According to r2SCAN, of the electrons alone, at long wavelengths, LiBiO3 in R-3, no. 148 has a birefringence of 0.300 and a refractive index of 2.119.
At the PBE0, of the electrons alone, at long wavelengths level, LuCdF5 in Cc, no. 9 shows a birefringence of 0.032 and a refractive index of 1.557.